Computed values

PBEsol on HSE06 geometries gives Co in an interstitial position (Co_i) in monoclinic HfO2 in P2_1/c (charge +3, spin 1, about Ci symmetry, nucleus: O with 3 Hf at 2.07 to 2.08 Å, 3.64 Å from the atom with the most spin, mean of 2 alike) (remark: another electronic state than HSE06's) an isotropic ¹⁷O HFCC of -0.85 MHz, an anisotropic part b of the ¹⁷O hyperfine interaction (A∥ = a_iso + 2b) of -1.47 MHz, a ¹⁷O quadrupole coupling constant of -0.55 MHz and an atomic spin population (Voronoi partitioning) of 0.015 electrons. DD-PBE0 on HSE06 geometries predicts that Si on the Al site paired with the O vacancy (SiAl–VO) in alpha-Al2O3 in R-3c (charge -2, spin 1/2, about C1 symmetry, nucleus: O with 4 Al at 1.84 to 2.16 Å, 3.29 Å from the atom with the most spin) has an isotropic ¹⁷O HFCC of -28.9 MHz, an anisotropic part b of the ¹⁷O hyperfine interaction (A∥ = a_iso + 2b) of -2.77 MHz, a ¹⁷O quadrupole coupling constant of 2.29 MHz and an atomic spin population (Voronoi partitioning) of 0.027 electrons. DD-PBE0 on HSE06 geometries gives C on the Si site paired with F on the O site (CSi–FO) in low quartz (SiO2) (charge 0, spin 1/2, about C1 symmetry, nucleus: O with 1 C at 1.37 Å and 1 Si at 1.64 Å, 1.37 Å from the atom with the most spin) an isotropic ¹⁷O HFCC of -9.19 MHz, an anisotropic part b of the ¹⁷O hyperfine interaction (A∥ = a_iso + 2b) of -17.3 MHz, a ¹⁷O quadrupole coupling constant of -9.40 MHz and an atomic spin population (Voronoi partitioning) of 0.087 electrons.